Computed values

DFT (PBEsol) gives Mn<sub>2</sub>InC<sub>2</sub> (Cmmm) (remark: not the ground state) a total magnetic moment per atom of 1.14 μ_B/atom.
r²SCAN+D3(BJ)-ATM gives Zn<sub>5</sub>S<sub>2</sub>SeTe<sub>2</sub> (R3m) a theoretical bandgap of 0.88 eV.
DFT (PBEsol) gives TiMo<sub>2</sub>V (F-43m) an average volume per atom of 14.7 Å³ per atom.
BEEF-vdW gives Mg<sub>2</sub>ZnC<sub>3</sub>N<sub>6</sub> (C2/m) (at 4 GPa) a theoretical bandgap of 3.00 eV.
DFT (PBEsol) gives SnPbSi<sub>2</sub>O<sub>8</sub> (Cmmm) (remark: without LO-TO splitting) a highest-frequency Γ mode without LO–TO splitting of 794 cm⁻¹.
rev-vdW-DF2 predicts that MnGa<sub>2</sub> (P6/mmm) has a total magnetic moment per atom of 0.00 μ_B/atom.
DFT (PBEsol) predicts that Ca<sub>6</sub>SnS<sub>8</sub> (Fm-3m) (remark: doubtful) has a ⟨ε<sub>∞</sub>⟩ of 5.308 and an orientationally averaged refractive index in the long-wavelength limit of 2.304.
DFT (PBEsol) predicts that Zr<sub>3</sub>CuAl<sub>3</sub>Ge<sub>2</sub> (P-62m) has an elastic stiffness constant C<sub>44</sub> of 101.9 GPa, a polycrystalline Poisson's ratio ν (Hill average) of 0.260, a speed of sound (longitudinal, polycrystalline) of 6.072 km/s, an aggregate shear-wave velocity V<sub>S</sub> of 3.458 km/s and a θ<sub>D</sub> from elastic constants of 447.4 K.
PET-OMat-S (machine-learned potential) gives InGeTe2 (R-3m) (-1% uniaxial strain along [1-100]) an average volume per atom of 28.7 Å³ per atom.
DFT (PBEsol) predicts that In<sub>6</sub>PSb<sub>5</sub> (Pmm2) has a θ<sub>D</sub> from elastic constants of 203.5 K.
r2SCAN meta-GGA gives lithium orthotantalate (I-42m) a static relative permittivity of 5.9.
SevenNet-0 (machine-learned potential) gives SrPdPt2O6 (Cmmm) (+4.5% biaxial strain in the (100) plane) (remark: without LO-TO splitting) a highest-frequency Γ mode without LO–TO splitting of 643 cm⁻¹.
vdW-DF3-opt1 predicts that K<sub>2</sub>CaCdBiSb (I2<sub>1</sub>2<sub>1</sub>2<sub>1</sub>) has an average volume per atom of 33.9 Å³ per atom.
r2SCAN meta-GGA predicts that Ga<sub>2</sub>Al<sub>5</sub>As<sub>2</sub>Sb<sub>5</sub> (R3m) (-1.2% uniaxial strain along [0001]) has an average volume per atom of 27.2 Å³ per atom.
PET-OMAD-S (machine-learned potential) predicts that LaAlSeS (Pm) (-0.8% biaxial strain in the (001) plane) (remark: without LO-TO splitting) has a highest-frequency Γ mode without LO–TO splitting of 301 cm⁻¹.
HSE06 hybrid DFT gives CuAu-ordered InGaP<sub>2</sub> (P-4m2) (+1% uniaxial strain along [001], other dimensions held) a theoretical lowest direct bandgap of 1.726 eV. As measured, unstrained Ga0.5In0.5P (alloy, F-43m) has a band gap of 1.9 eV (298 K, direct, random alloy (disordered Ga/In)).